Simulation summary

Task: estimate the PET-OMat-S (machine-learned potential) result for Li4Ba2SrCaP4 (space group C2/m) (+1.5% uniaxial strain along [100], other dimensions held).
Answer: energy relative to the unstrained cell 1.075 meV/atom and uniaxial stress, positive in tension 0.982 GPa